Computed values

Formula	Symmetry	System	Theory	Remark	Result
reaction of HBr with AlCl₂(SbH₂)(H₂O) in water to give AlBrCl₂(H₂O) and SbH₃	-	undissociated species, c = 1 mol/L, pure H2O as implicit solvent only	LC-ωPBE-D3(BJ)/SMD//B3LYP-D4	checked against only a few measurements	Gibbs free energy of reaction at 25 °C -104.2 kJ mol⁻¹
diamond cubic Si	Fd-3m	Bi on Si's site next to interstitial Si, net spin 1 μB at charge +2 and 0 μB at charge +1, in a metastable form at charge +1	r²SCAN	one charge is never the lowest (negative U); it has rearranged away from the named sites; the pair isn't bound at some charges; such values missed their lab check	PL FWHM (0 K, electron capture, initial charge +2) 0.09 eV
amorphous Ga-Zn oxide (Ga:Zn = 1:2)	-	O atom (bonded to 1 Ga and 3 Zn; to 1 Ga and 2 Zn without the defect; 3.88 Å from the defect) at an O vacancy holding two H (charge +2; as one H on metal and a hydroxyl; the missing O was bonded to 1 Ga and 3 Zn; nearest metals Ga at 1.7 Å, Zn at 2.3 Å, Zn at 2.8 Å, Zn at 3.0 Å and Zn at 3.4 Å)	r²SCAN	not checked against measurements; a learned potential made the glass; without the cell's charged background, about 0.2 eV higher per unit of positive charge; with the core hole its sign may differ	initial-state ΔBE(O 1s) vs. the O mean in the defect-free film -0.21 eV; O 1s binding energy shift in the initial-state approximation, relative to the same atom without the defect 0.35 eV
amorphous Ga-Zn oxide (Ga:Zn = 2:1)	-	Ga atom (with a share of the trapped electrons; neighbours O at 1.85, 1.86 and 1.86 Å; nearest metal Ga at 2.41 Å; 3.45 Å from the defect) at interstitial H (charge -1; as a hydroxyl; nearest metals Ga at 2.3 Å, Zn at 2.5 Å, Ga at 2.7 Å, Zn at 2.8 Å and Ga at 2.9 Å)	LAK ΔSCF on r2SCAN geometries	not checked against measurements; a learned potential made the glass; metals trap two of the electrons; without the cell's charged background, about 0.2 eV higher per unit of positive charge	Ga 2p core-level shift (CLS) from the mean Ga binding energy in the pristine film -0.89 eV
a-InGaZnO (In:Ga:Zn = 3:1:1)	-	hydroxyl's O at an O vacancy holding two H (charge +2)	r²SCAN	such values missed their lab check; a learned potential made the glass; some sites include a lasting rearrangement of the glass	mean absolute ¹⁷O NQCC (C_Q) of 8 oxygen sites 5.34 MHz; lower end of the range of ¹⁷O C_Q magnitudes across 8 sites 3.57 MHz; maximum absolute nuclear quadrupole coupling constant C_Q of oxygen-17 among 8 sites 6.42 MHz; spread (1 s.d.) in the absolute value of the nuclear quadrupole coupling constant C_Q of ¹⁷O among 8 sites 0.93 MHz
oxygen vacancy with an added chlorine atom near the interface of orthorhombic HfO₂(100) deposited on amorphous SiO₂	-	located 0.7 Å inside the orthorhombic HfO₂ layer from interface 1	HSE06	one site in one model; a lower state of another sort isn't counted; not checked against measurements	binding energy (positive if bound) relative to a free Cl atom (Fermi level at the VBM of orthorhombic HfO2) -1.19 eV; binding energy (positive if bound) relative to a free Cl atom (Fermi level at mid-gap of orthorhombic HfO2) 1.82 eV
ZrC	Fm-3m	Pt_Zr defect, rich limits from the elemental reference phases or the onset of spontaneous vacancy formation, neglecting secondary compound phases	PBEsol on r2SCAN geometries	not checked against measurements	heat of solution of bulk platinum at the Zr-rich limit 4.11 eV; heat of solution of bulk platinum at the C-rich limit 3.15 eV
anatase TiO2 with 1 In for Ti and 1 F for O in 16 formula units	-	lowest arrangement found, stress-free, space group Pmm2	r2SCAN+rVV10	not checked against measurements	effective coordination number of In 5.8; maximum In displacement from the ideal position 0.01 Å; maximum O displacement from the ideal position 0.28 Å; maximum F displacement from the ideal position 0.41 Å
reaction AlF* + H* → Al* + HF* on Al-terminated D023-ZrAl3(110)	-	-	rev-vdW-DF2	a lower path, on which other bonds change too, may exist	d_TS(Al-F), breaking bond 1.97 Å; d_TS(F-H), forming bond 1.19 Å; imaginary frequency of the transition state (magnitude, rigid slab) 993 cm⁻¹; total net Bader charge of the adsorbed species in the TS geometry -0.30 e; E_ZPE(TS) − E_ZPE(IS) -0.09 eV
hexagonal La₂O₃	P-3m1	Sr_La-N_O complex, charge +3, spin 1/2, on the O site with 4 La at a mean 2.39 Å, about C1 symmetry, nucleus: O with 6 La at 2.60 to 2.80 Å, 3.23 Å from the atom with the most spin	r2SCAN on HSE06 geometries	the sign means little, as η is near 1	¹⁷O NQCC 0.66 MHz
HfN	Fm-3m	Cl trapped at a vacancy of Hf	r2SCAN+rVV10 on rescaled r2SCAN geometries	not checked against measurements; the small cell strains the interstitial, raising its energy	log10 of the vacancy-to-host-atom ratio at which half of the chlorine is trapped at 100 °C -55.7; log10 of the vacancy-to-host-atom ratio at which half of the chlorine is trapped at 400 °C -31.1; log10 of the vacancy-to-host-atom ratio at which half of the chlorine is trapped at 800 °C -19.7
otherwise clean GaN(11-20) surface	-	reaction NH3(g) + Cl* → NH2* + HCl(g) (exchange with a surface group; the molecule's H atom bonds to the surface group's Cl atom, and the rest of the molecule stays on the surface) at a surface Ga atom, H adsorbed on a neighboring N atom, simulation cell of 1.14 nm²	r2SCAN+rVV10	not checked against measurements; no saddle was found; the barrier may be largely the molecule's release from another site	energy barrier relative to the adsorbed reactants 2.94 eV
decomposition of adsorbed SiBrCH₃ to adsorbed CH₃ and adsorbed SiBr on the W(110) surface	-	-	rev-vdW-DF2	this method missed its lab check; the path may rise further; only an estimate, as no saddle converged	E_a from the adsorbed reactant 0.20 eV
Ti–O bond cleavage in Ti(OH)₃-OTi(OH)₃ (a cluster model of TiO₂) by F⁻ in aqueous solution	-	1 further explicit water, etchant at 1 M, pathway in which the metal is attacked first by the new group	r2SCAN-D4/SMD//B3LYP-D4	this method missed its lab check; the change with temperature is unreliable; the metal has fewer neighbors than in many solids, so may react far more easily than its film; the metal may hold too few waters; with so few waters the barrier may be far off; ωB97M-V's barriers on metals are below measured ones; forms with a further bridge, which can be much lower, were left out	log₁₀(k_TST/s⁻¹) per bond (80 °C, [etchant] = 1 M) 6.6
Σ3 (111)[1-10] symmetric tilt grain boundary in CsCl-type RuAl with interstitial B	-	most stable interstitial site that displaces no host atom, one solute atom per 0.62 nm²	r²SCAN	not checked against measurements	segregation energy referenced to an interstitial site in bulk RuAl (negative values favor segregation) 0.14 eV
Ru at the Cu(111)/B1-TaN(111) CSL interface (Ta termination)	-	A = 0.72 nm² per solute, coincidence lattice of 13:9 surface meshes, azimuthal rotation 13.9°, TaN strained by -2.3% and -2.3%	r²SCAN	not checked against measurements; an idealized interface, with no sites tried inside the TaN; the partner has distorted; the conductor would break within itself first	E_seg^FS, solute from a bulk substitutional site in Cu to the Cu fracture surface (negative = binding) 0.11 eV
sinoite (Si₂N₂O)	-	P_Si-B_Si complex, charge 0, C1 symmetry, atom: the defect's B, with 3 N as neighbours	r²SCAN	-	largest eigenvalue of the on-site force-constant matrix (all other atoms held fixed) 37.7 eV/Å²; on-site force constant along the intermediate principal axis (all other atoms fixed) 36.9 eV/Å²; lowest eigenvalue of the single-atom Hessian (all other atoms frozen) 10.8 eV/Å²
HfO2	Pca21	C on O's site next to Ta on Hf's site, charge 0, spin 1/2, on the O site with 3 Hf at a mean 2.10 Å, about C1 symmetry, nucleus: Ta with 1 C at 1.96 Å and 6 O at 2.04 to 2.25 Å, part of the defect, 1.96 Å from the atom with the most spin	r2SCAN on HSE06 geometries	transition-metal guests' couplings missed their lab check; this charge is never the stable one; the electron may be partly the host's own; the orbital term is left out, and may be large; the isotropic part lacks core polarization; in a test radical the isotropic part was over 25% off the all-electron value	¹⁸¹Ta anisotropic hyperfine parameter b (A∥ = a + 2b) -10.6 MHz
SiHI₂ adsorbed on the Si-terminated (10-12) face of TaSi₂ after preadsorption of 3.9 N(CH₃)₂ species per nm²	-	A = 1.53 nm²	rev-vdW-DF2	the layer rearranges into a higher form than its reference, and a lower one may exist	q_Bader(ads) -0.58 e; work function shift upon adsorption 0.60 eV; highest adsorbate normal-mode frequency (harmonic approximation) 2058 cm⁻¹
GaF₃(01-12) (5-fold-coordinated site)	-	ligand transfer F* + SiCl(CH3)3 → Cl* + SiF(CH3)3, which hands Cl to a top Ga atom (originally bonded to 5 F), cell area 2.01 nm²	RPBE//r2SCAN+rVV10	r2SCAN+rVV10 missed its lab check on barriers; a lower path may exist; a more strongly bound state lies off this path; the ligand ends on another atom	overall barrier including desorption (largest rise from any state to a later one) 0.66 eV
gaseous SnCl2(NH2)	-	name: amidodichlorotin	binary-encounter-Bethe (BEB) theory on G0W0 levels//ωB97X-D3(BJ)	this method missed its lab check	peak value of the total electron ionisation cross-section Q_ion 13.7 Å²
amorphous SiO₂ surface with an OH density of 4.1 nm⁻²	-	etch step (*O)2Si(OH)2 + HF(g) → (*O)2SiF(OH) + H2O(g) (HF replacing OH), 1.45 nm² cell, Si site starting with 1.60, 1.63, 1.64 and 1.64 Å bonds to O	RPBE//r2SCAN+rVV10	r2SCAN+rVV10 missed its lab check on barriers; one patch of a glass that a learned potential made; one site of one small amorphous model; the surface is metastable, as it has a lower form	activation barrier relative to the adsorbed state 1.12 eV
TiN	Fm-3m	vacancy-mediated rhodium diffusion, substituting for Ti, as a complex with a vacant Ti site	PBEsol on r2SCAN geometries	the same calculation in r2SCAN missed its lab check	E_a for diffusion at constant c_v 2.66 eV
rutile SnO2	P42/mnm	Sb on Sn's site next to Zn on Sn's site, charge +1, spin 1, about C1 symmetry, nucleus: O with 2 Sn at 2.14 to 2.16 Å and 1 Zn at 2.29 Å, with the most spin	r2SCAN on HSE06 geometries	in a test radical the isotropic part was over 25% off the all-electron value	Fermi contact hyperfine coupling a_iso of ¹⁷O -48.9 MHz; ¹⁷O anisotropic HFCC A_aniso (A∥ = A_iso + 2A_aniso) -61.3 MHz